First-principles data

Q: What does HSE06 give for the Ni–Sn complex (Ni_i–Sn_Si) in Si (charge +1, spin 1/2, about Cs symmetry, nucleus: Si with 3 Si at 2.34 to 2.36 Å, 1 Ni at 2.38 Å and 1 Sn at 2.66 Å, 2.38 Å from the atom with the most spin, mean of 2 alike) (remark: sensitive to the k-mesh; the isotropic part lacks core polarization)?
A: The ²⁹Si isotropic hyperfine coupling constant is 7.40 MHz and the anisotropic ²⁹Si hyperfine constant b (A∥ = a + 2b) is -4.67 MHz.

Q: What does rev-vdW-DF2 give for loss of one Cl atom from adsorbed AlHCl2 to the surface, forming AlHCl* and Cl*, on Al-terminated Ni2Al3(10-11) (remark: this method puts whole depositions too far uphill)?
A: The ΔE_r (each adsorbed species calculated separately) is -0.06 eV.